Simulation summary

* trigonal Mo3N5TaW in P3m1, manganese-for-tungsten substitution, on 1 of 4 sublattice sites: DFT-r2SCAN (remark: doubtful) substitution energy E_sub -1.3 eV
* monoclinic NbS5V in P2_1/m, tungsten-for-vanadium substitution, on 1 of 4 sublattice sites: PET-OMat-S (machine-learned potential) (remark: doubtful: it includes the strain energy of another functional's geometry) substitution energy E_sub 0.7 eV
* hexagonal Ga3Hf3NiRh2 (10-10) surface in P-62m, film thickness 12.3 Å: SOGGA electronic density of states near the Fermi level (within about 0.2 eV) 0.643 states/eV per atom
* tetragonal SnTa8 in I4/mmm: DFT-r2SCAN lattice constant a 9.855 angstrom, lattice parameter c 3.418 angstrom, calculated density 15.67 g cm⁻³, average nearest-neighbour interatomic distance 2.843 angstrom, shortest interatomic distance 2.792 angstrom